Compound; Symmetry; Theory; Result; expt.
SnZnSrSe4; Fdd2, #43; HSE06; "theoretical lowest direct bandgap 2.57 eV; bandgap calculated with spin–orbit coupling (SOC) 2.48 eV"; SnZnSrSe4 (orthorhombic): band gap = 2.14 eV
Li3Zn3Ti6O16; P21; HSE06; "theoretical lowest direct bandgap 1.60 eV; calculated density 4.28 g/cm³; energy above the lowest-energy combination of other phases 8 meV atom⁻¹"; -
rock-salt PbSe; -; HSE06+D3; "theoretical lowest direct bandgap 0.57 eV; calculated density 8.52 g/cm³; energy above the lowest-energy combination of other phases -313 meV atom⁻¹"; smallest direct gap = 0.29 eV (rocksalt, 300 K, direct), density = 8.15 g/cm³ (300 K)
GdAuTe2; P-421m; HSE06; "theoretical lowest direct bandgap 0.87 eV; bandgap calculated with spin–orbit coupling (SOC) 0.70 eV"; -